{"formula": "protolytic elimination of HCl from WOCl3I + HI to form WOCl2I2 in the gas phase", "xc": "ωB97X-D3(BJ)", "ΔrS(298 K, 1 bar) [J/(mol K)]": -8.1, "ΔZPE_rxn [kJ/mol]": 1.7}
{"formula": "bimolecular gas-phase exchange PtHCl(CO)2 + BH3 → PtH2(CO)2 + BH2Cl", "xc": "ωB97X-D3(BJ)", "ΔrS(298 K, 1 bar) [J/(mol K)]": 11.3, "ΔZPE_rxn [kJ/mol]": 1.5}